formula; space group; theory; result
KZr(HPO4)(PO4); P2/c; r²SCAN shifted to the HSE06 gap; "principal index of refraction at λ = 589 nm with vibration direction 44° from c 1.60; refractive index at 589 nm for light polarized at 20° to a 1.61; refractive index nb at 589 nm 1.63"
Na2Hg(CO3)2; R-3; DFT-r2SCAN; "occupation n_5d per Hg atom 9.9; centre of gravity of the occupied Hg 5d states with respect to the top of the valence band -4.85 eV; occupation n_2p per C atom 1.4; centre of gravity of the occupied C 2p states with respect to the top of the valence band -6.20 eV; occupation n_2p per O atom 4.9; centre of gravity of the occupied O 2p states with respect to the top of the valence band -3.34 eV"
Ti2MoSb; P4/mmm; DFT-r2SCAN; N(EF) with SOC 0.66 per eV per atom
Ba2AlRuO6; Fm-3m; DFT-r2SCAN; "average Bader charge of Ba 1.58 e; average Bader charge of Al 2.59 e; average Bader charge of Ru 2.06 e; average Bader charge of O -1.30 e"
SrMg5Au3; Cmcm; DFT-r2SCAN; "σ_abs/V for a small spherical nanoparticle in water at λ = 400–700 nm 22 μm²/μm³; σ_abs/V for a small spherical nanoparticle in water at λ = 700–1350 nm 3.5 μm²/μm³"
AuRh₃Mg₄; R3̄m; DFT-r2SCAN; "reflectance at 450 nm 54 %; reflectance at 550 nm 63 %; reflectance at 633 nm 64 %; reflectance at 650 nm 64 %"
Ga₄Au₃RhY₂; P4̄m2; DFT-r2SCAN; "intraband plasma frequency 4.50 eV; Fermi-surface rms average of vF 5.85 ×10⁵ m/s; ρλ 14.8 ×10⁻¹⁶ Ω m²; smallest principal plasma frequency 4.29 eV; plasma frequency along the direction where it is highest 4.60 eV; figure of merit ρλ along the optimal transport axis 13.8 ×10⁻¹⁶ Ω m²"
AgRh₂Si; P4/mmm; DFT-r2SCAN; "shortest Rh–Si distance 2.45 Å; first-neighbor distance r(Ag–Ag) 2.87 Å"
CaMnO3; I4/mmm; r²SCAN+U; "shortest Mn–O distance 1.88 Å; shortest Ca–O distance 2.28 Å"
SrSnBi4; C2/m; r²SCAN+rVV10; average volume per atom 33.6 Å³/atom
SrCuAgGe2; I-4m2; DFT-r2SCAN; "L* value 68; a* -3; b* coordinate in CIELAB colour space -4; colour coordinate C* (CIELAB) 5"
Rh₂VMg; P4/mmm; DFT-r2SCAN; bulk modulus B0 167 GPa
BiY₆As₅; C2/m; DFT-HSE06; calculated energy gap including spin-orbit interaction 0.00 eV
Pt₂Ca₂Ge; Fdd2; DFT-r2SCAN; "mean atoms-in-molecules (AIM) basin volume for Ca 14.0 Å3; mean atoms-in-molecules (AIM) basin volume for Pt 28.3 Å3; mean atoms-in-molecules (AIM) basin volume for Ge 22.0 Å3"
MnBiF₅; C2/c; r²SCAN+U; "effective mass of holes in the b direction 3.4 mₑ; hole eff. mass (2° from c) 11 mₑ"
Ga₂Ni₄ZrHf; P6̄m2; DFT-r2SCAN; "shortest Ni–Ga distance 2.43 Å; shortest Hf–Ni distance 2.67 Å; shortest Zr–Ni distance 2.69 Å"
Sn₄In₅Mg; P4/mmm; DFT-r2SCAN; "average Bader charge of Mg 1.40 e; average Bader charge of In -0.10 e; average Bader charge of Sn -0.23 e"
PbNa₅O₅; C2/m; DFT-r2SCAN; DOS at EF 0.27 per eV per atom
BaTe₃O₇; P2₁/c; DFT-r2SCAN; "occupation n_5p per Ba atom 6.0; centre of gravity of the occupied Ba 5p states with respect to the top of the valence band -10.63 eV; occupation n_5s per Te atom 1.4; centre of gravity of the occupied Te 5s states with respect to the top of the valence band -8.16 eV; occupation n_5p per Te atom 1.9; centre of gravity of the occupied Te 5p states with respect to the top of the valence band -4.13 eV"
Y2Rh5Zn2Sn; P4/mbm; DFT-r2SCAN; "average Bader charge of Y 1.75 e; average Bader charge of Rh -0.82 e; average Bader charge of Zn 0.06 e; average Bader charge of Sn 0.49 e"
CuNi₂P₂O₈; P1̄; DFT-HSE06; calculated band-gap energy 3.90 eV
δ-Al₃Ni₂; -; DFT-r2SCAN; "C11 271 GPa; C12 88.2 GPa; C13 69.1 GPa; C33 319 GPa; C44 100 GPa; C14 -0.6 GPa"
Sn₄Mn₄Pr₃; Immm; DFT-r2SCAN; average volume per atom 24.1 Å³/atom
YLaO₃; Ibca; DFT-r2SCAN; "electron effective mass along the c axis 0.63 mₑ; electron m* (∥ a) 0.64 mₑ; electron effective mass along b 0.65 mₑ"
LaZnAl; Imma; DFT-r2SCAN; heat of formation -0.45 eV per atom
Bi₂Sc₂K₂Se; I4/mmm; r²SCAN+rVV10; average volume per atom 32.7 Å³/atom
NiIr₂Si; I4/mcm; DFT-r2SCAN; average volume per atom 12.9 Å³/atom
EuNaFr₂Br₆; Fm3̄m; r²SCAN+rVV10 shifted to the HSE06 gap; "n(0) 1.85; high-frequency relative permittivity 3.44; refractive index at 589 nm 2.04; E_onset (direct absorption, α = 1/μm) 1.65 eV; calculated absorption onset energy minus bandgap 0.06 eV; E_onset (direct absorption, α = 10/μm) 2.16 eV"
TlScSe₂O₈; C2/m; r²SCAN + spin-orbit coupling; "valence-band spin splitting 0.00 meV; valence-band spin-splitting constant 0.00 eV Å; conduction-band spin splitting 0.00 meV; spin-splitting parameter α of the conduction band 0.00 eV Å"
AlCs₃Sb₂; Ibam; r²SCAN+rVV10; "Al-site Vzz -0.21 ×10²¹ V/m²; asymmetry parameter η of the Al EFG tensor 0.53; Al quadrupolar coupling magnitude 0.750 MHz; highest NQR transition frequency for Al 0.215 MHz; Sb-site Vzz -18.4 ×10²¹ V/m²; asymmetry parameter η of the Sb EFG tensor 0.31"
SbOBr; C2/m; r²SCAN+rVV10; "hole effective mass at 7° from the a axis 0.27 mₑ; valence-band hole effective mass at an angle of 7° to the reciprocal axis c* 2.3 mₑ; effective mass of holes in the b direction 3.7 mₑ"
Cu₂Ca₃Si₃; Cmcm; DFT-r2SCAN; "Ca 3d partial density of states at the Fermi level per eV per Ca atom 0.34; Cu 3d partial density of states at the Fermi level per eV per Cu atom 0.12; Si 3p partial density of states at the Fermi level per eV per Si atom 0.60"